Relaxed structures from a DFT study of Mg on Si's site next to Si on N's site in Si3N4 (P63/m); on the N site with 3 Si at 1.73 Å

They can include metastable forms, forms that only their symmetry keeps from distorting, and reference structures, such as a clean host or a free molecule. Many lattices were held, and may come from another functional. Learned potentials proposed many of the starting structures, and made any amorphous part.

A supercell with the defect (1 Mg, 95 N and 72 Si atoms, charge -1), relaxed in r2SCAN:
168
Lattice="0 -13.173 0 11.4082 -6.5865 0 -3.8027 6.5865 11.6245" pbc="T T T"
N 8.599 -15.362 0.723
Mg 6.337 -14.286 0.748
Si 10.001 -14.337 0.727
N 5.299 -12.67 0.714
N 8.932 -11.245 0.723
N 1.39 -11.114 0.721
Si -0.213 -10.489 0.728
Si 7.356 -10.499 0.718
N -0.023 -8.778 0.729
N 7.602 -8.792 0.722
N 4.813 -8.733 0.72
Si 1.568 -8.106 0.72
Si 9.19 -8.146 0.726
Si 6.236 -7.747 0.717
N 1.325 -6.398 0.716
N 9.093 -6.425 0.728
N 5.206 -4.84 0.716
N 0.83 -2.12 0.717
Si 3.618 -4.139 0.762
Si 2.19 -1.047 0.764
Si 4.07 -2.044 1.222
N 10.413 -17.595 2.188
N 9.96 -13.397 2.193
N 2.145 -13.26 2.223
Si 5.169 -11.926 2.174
Si 9.776 -11.674 2.182
Si 2.177 -11.553 2.204
N 3.768 -10.913 2.227
N 6.583 -10.915 2.223
Si 4.007 -9.215 2.179
N 9.978 -8.608 2.206
N 2.427 -8.508 2.171
N 6.252 -6.833 2.195
Si 1.313 -5.491 2.19
Si 9.045 -5.487 2.181
Si 6.068 -5.114 2.174
N 2.784 -4.631 2.21
N 7.668 -4.472 2.178
N -0.037 -4.416 2.178
Si 0.151 -2.703 2.179
Si 7.929 -15.947 2.264
N 6.485 -15.201 2.451
N 3.796 -2.188 3.308
Si 5.478 -14.658 3.615
N 5.187 -12.94 3.624
N 8.97 -11.216 3.647
N 0.025 -8.775 3.633
N 4.815 -8.736 3.638
Si 1.6 -8.108 3.637
Si 6.235 -7.751 3.648
N 5.195 -4.632 3.614
Si 3.594 -3.977 3.574
N 1.007 -2.208 3.617
Si 2.352 -1.121 3.576
N 8.783 -15.469 3.708
Si 10.062 -14.333 3.661
N 1.375 -11.114 3.674
Si -0.226 -10.475 3.658
Si 7.4 -10.484 3.66
N 7.611 -8.779 3.694
Si 9.192 -8.118 3.659
N 1.329 -6.405 3.657
N 9.06 -6.397 3.651
N 2.789 -4.405 5.049
Si 5.18 -12.013 5.087
Si 2.21 -11.638 5.087
N 3.802 -10.971 5.101
N 6.585 -10.996 5.103
Si 4.014 -9.254 5.085
N 2.438 -8.54 5.082
N -1.412 -6.792 5.107
N 6.207 -6.79 5.092
Si 1.371 -5.429 5.079
Si 8.994 -5.43 5.092
Si -1.593 -5.071 5.094
Si 6.02 -5.068 5.078
N -0.004 -4.389 5.084
N 7.607 -4.393 5.089
Si 0.208 -2.681 5.085
Si 7.825 -2.673 5.095
N -1.371 -1.978 5.103
N 6.236 -1.948 5.12
N 2.385 -0.209 5.053
N -1.01 2.167 5.11
N 3.804 -2.193 6.443
N 5.2 -12.959 6.545
N 1.374 -11.21 6.545
N 8.981 -11.206 6.544
Si 7.397 -10.5 6.549
N 4.825 -8.761 6.53
Si 1.597 -8.093 6.53
Si 9.199 -8.102 6.548
Si 6.225 -7.744 6.54
N 1.408 -6.369 6.528
N 9.02 -6.377 6.545
N 5.177 -4.62 6.526
Si 3.596 -3.913 6.504
N 1.023 -2.175 6.528
Si 5.397 -1.506 6.541
Si 2.421 -1.153 6.508
N 8.626 -15.349 6.557
Si -0.205 -10.497 6.559
N 0.003 -8.778 6.557
N 7.61 -8.782 6.556
Si -1.383 -7.743 6.561
Si 5.184 -12.01 7.996
N 3.799 -10.976 7.997
N 6.592 -11.004 7.993
Si 4.007 -9.254 7.986
N 2.425 -8.537 7.959
N -1.412 -6.797 8.017
N 6.198 -6.791 7.986
Si 1.384 -5.432 7.988
Si -1.589 -5.066 7.997
Si 6.016 -5.07 7.98
N 0.001 -4.387 7.972
N 2.784 -4.4 7.953
N 7.605 -4.389 7.986
Si 0.212 -2.674 7.983
Si 7.813 -2.673 7.996
N -1.365 -1.958 7.992
N 6.226 -1.979 7.985
N 2.406 -0.209 7.962
Si -2.418 1.165 7.994
Si 2.213 1.515 7.992
N -1.011 2.184 8.015
Si 7.392 -10.485 9.44
N 4.925 -8.847 9.394
Si 6.241 -7.751 9.431
N 1.4 -6.359 9.444
N -2.429 -4.579 9.427
N 5.171 -4.627 9.425
Si 3.601 -3.896 9.399
N 1.01 -2.151 9.428
N 3.805 -2.191 9.355
Si -2.204 -1.509 9.44
Si 5.383 -1.525 9.421
Si 2.429 -1.166 9.41
N -2.426 0.205 9.432
N 5.247 0.195 9.435
N 7.626 -8.775 9.451
Si 1.623 -8.101 9.465
Si -1.399 -7.738 9.486
N 1.379 1.934 9.451
Si -0.196 2.665 9.483
N -2.8 4.4 9.458
N -0.006 -8.778 9.559
N 2.566 -8.654 10.695
Si 4.06 -9.345 10.826
N -0.03 -4.333 10.842
N 2.783 -4.322 10.836
Si 5.231 -12.063 10.902
N 3.852 -11.052 10.903
N 6.605 -11.007 10.9
N 6.16 -6.807 10.891
N -1.537 -6.739 10.895
Si 1.375 -5.344 10.88
Si 5.982 -5.083 10.89
Si -1.604 -5.015 10.889
N 7.574 -4.405 10.893
Si 7.754 -2.689 10.883
Si 0.202 -2.636 10.886
N 6.166 -2.022 10.87
N -1.375 -1.926 10.898
N 2.452 -0.25 10.864
Si -2.458 1.139 10.893
Si 2.255 1.47 10.885
N -1.016 2.089 10.901
